DFT results

HSE06 on r²SCAN geometries run on In-Ga-O in the amorphous phase (In:Ga at. ratio 3:1), In atom (bonded to 5 O at 2.07 to 2.26 Å) (the higher in coupling of 2 such), sample 8, generated by quenching, no defect introduced (remark: such values missed their lab check, which had only other elements; a learned potential made the glass) finished: quadrupole coupling C_Q of ¹¹⁵In = 209 MHz
LC-ωPBE-D3(BJ)/SMD//B3LYP-D4 run on hydrolytic cleavage of the germanium–silicon bond of the SiGe model compound GeH2(SiH3)-SiH3 by H2O in an aqueous medium, +4 explicit H2O, pure H2O, direct, no adduct (remark: this method missed its lab check; a structure keeps a stray imaginary mode; ωB97M-V's barriers for Ge and SiGe are far above those from measured etch rates) finished: Gibbs energy barrier at 25 °C (largest rise from the reactants or any minimum reached first) = 209.0 kJ/mol, log10 of the Eyring rate per bond in s⁻¹ (25 °C, in pure water) = -23.8